r²SCAN run on SrBi6V4O20 [P-1] finished: elastic constant (C44) = 43.7 GPa, elastic constant (C55) = 36.7 GPa, elastic constant (C66) = 24.5 GPa, elastic constant (C14) = 0.8 GPa, elastic constant (C15) = -24.3 GPa, elastic constant (C16) = 0.4 GPa
r²SCAN run on Sc2HfIr9 [P4/mmm] finished: mean Bader charge (Sc) = 1.64 e, mean Bader charge (Hf) = 1.90 e, mean Bader charge (Ir) = -0.58 e
r2SCAN+rVV10 run on Ag3OsF8 [P2, No. 3] finished: volume = 15 Å³ per atom
r²SCAN run on YTaFe4 [F-43m, No. 216] finished: permittivity at 633 nm (ε1) = -0.56, permittivity at 633 nm (ε2) = 30
r²SCAN run on Sr2Mg4Ag3Zn [P-4m2, No. 115] finished: states at the Fermi level = 0.51 per eV per atom
r²SCAN run on SrRh2Ga2B [P4/mmm, No. 123] finished: volume = 17 Å³ per atom
HSE run on YO [P-3m1, No. 164] finished: theoretical band gap = 1.1 eV
r2SCAN shifted to the HSE06 gap run on ZnAs2O4 [P42/mbc, No. 135] finished: refractive index at 589 nm (across c) = 1.96, refractive index at 589 nm (along c) = 2.07; vs measured: ZnAs2O4 (leiteite, P21/c): refractive index 1.87 (single crystal, at 589 nm, least principal value)
r2SCAN shifted to the HSE06 gap run on Cu2HgO [I41/amd, No. 141] finished: refractive index at long wavelengths = 3.15, electronic permittivity = 9.91, refractive index at 589 nm = 3.86, birefringence at long wavelengths = 0.380, birefringence at 589 nm = 0.855, onset of direct absorption at 1 per μm = 1.64 eV
r2SCAN+U+rVV10 run on ZnV2Cl6 [C2/m] finished: theoretical least direct gap = 3.16 eV
r²SCAN run on Ti2Zn17 [R-3m, No. 166] finished: nearest neighbours (Zn–Zn) = 2.43 Å, nearest neighbours (Ti–Zn) = 2.89 Å
r²SCAN run on SrVHTeO6 [P21/c] finished: nearest neighbours (H–O) = 0.99 Å, nearest neighbours (V–O) = 1.66 Å, nearest neighbours (Te–O) = 1.85 Å, nearest neighbours (Sr–O) = 2.51 Å
r2SCAN+rVV10 run on Ca6As2PBr3 [C2/m, No. 12] finished: hole mass (along b) = 1.6 m_e, hole mass (along a) = 1.6 m_e, hole mass (normal to the ab plane) = 3.1 m_e
r2SCAN shifted to the HSE06 gap run on KLiCrO4 [Pna21] finished: refractive index at 589 nm (along a) = 1.91, refractive index at 589 nm (along b) = 1.92, refractive index at 589 nm (along c) = 1.91
r²SCAN run on SrRhCu2Ga4 [R-3m, No. 166] finished: colour CIELAB (L*) = 78, colour CIELAB (a*) = 5, colour CIELAB (b*) = 14, colour CIELAB (C*) = 15
r²SCAN run on Sc6PdCu2 [Immm, No. 71] finished: plasma frequency = 2.00 eV, rms Fermi velocity = 1.89 ×10⁵ m/s, resistivity times mean free path = 25.5 ×10⁻¹⁶ Ω m², lowest plasma frequency = 1.92 eV, highest plasma frequency = 2.10 eV, resistivity times mean free path along best axis = 22.7 ×10⁻¹⁶ Ω m²
r²SCAN run on RhCmO3 [Pnma, No. 62] finished: net moment = 0.00 μB per formula unit
r2SCAN+rVV10 run on Fr4NpO5 [I4, No. 79] finished: electron density of states mass = 16 m_e, effective density of conduction states at 300 K = 1.6e+21 per cm³, distance to the next conduction band of its spin = 0.49 eV, hole density of states mass = 26 m_e, effective density of valence states at 300 K = 3.4e+21 per cm³, distance to the next valence band of its spin = 0.57 eV
r²SCAN run on Ba3Si2B6O16 [P-1, No. 2] finished: mean Bader charge (Ba) = 1.68 e, mean Bader charge (Si) = 3.33 e, mean Bader charge (B) = 2.44 e, mean Bader charge (O) = -1.64 e
r²SCAN run on HfZr2O [Pnna, No. 52] finished: mean Bader charge (Hf) = 0.22 e, mean Bader charge (Zr) = 0.64 e, mean Bader charge (O) = -1.51 e
r2SCAN+U run on LaBiZnFeO6 [Pc, No. 7] finished: electrons per atom (filled shells, La 5d) = 1.2, band centre from the valence band top (filled shells, La 5d) = -3.61 eV, electrons per atom (filled shells, La 4f) = 0.2, band centre from the valence band top (filled shells, La 4f) = -2.66 eV, electrons per atom (filled shells, Bi 6s) = 1.5, band centre from the valence band top (filled shells, Bi 6s) = -8.82 eV
r²SCAN run on Ni5GaBi [P4/mmm, No. 123] finished: mean Bader basin volume (Ni) = 12.1 Å³, mean Bader basin volume (Ga) = 10.9 Å³, mean Bader basin volume (Bi) = 22.8 Å³
r²SCAN run on PrZr3F15 [R3m, No. 160] (remark: 4f levels left out) finished: gap slope with pressure = 65.5 meV/GPa, theoretical gap slope with log volume = -5.35 eV, theoretical least direct gap slope with log volume = -5.12 eV, hydrostatic bulk modulus = 81.7 GPa
r²SCAN run on LaY3Ag4 [P4/mmm] finished: nearest neighbours (Y–Ag) = 3.12 Å, nearest neighbours (La–Ag) = 3.25 Å
r2SCAN+rVV10 run on Rb2CaCeSe4 [P2/m, No. 10] finished: distance to the next valence band = 0.06 eV
r²SCAN run on CaRu2B2 [C2/c, No. 15], 99Ru Mössbauer parameters finished: isomer shift against Ru metal (Ru) = -0.14 mm/s, quadrupole coupling (Ru) = -0.70 mm/s, field gradient Vzz (Ru) = -9.06 ×10²¹ V/m², field gradient's asymmetry (Ru) = 0.67
r2SCAN+rVV10 run on Cs2RbP2 [C2/c, No. 15] finished: magnetisation = 0.063 T, spin polarisation at Fermi level = -100 %
r²SCAN run on Cs5Ac2F12 [C2/m] finished: formation energy = -3.4 eV per atom
r²SCAN run on La3Au2Ga4 [C2/m, No. 12] finished: elastic constant (C44) = 42.8 GPa, elastic constant (C55) = 34.9 GPa, elastic constant (C66) = 49.6 GPa, elastic constant (C15) = -15.5 GPa, elastic constant (C25) = -2.0 GPa, elastic constant (C35) = -17.5 GPa
r2SCAN+U run on Cs4Np3O10 [I4/mmm] finished: formation energy = -2.8 eV per atom
r2SCAN+rVV10 run on KAgBeCl4 [P21/m, No. 11] finished: distance to the next valence band = 0.00 eV
r²SCAN run on CaYSi3 [Cmcm] finished: volume = 21 Å³ per atom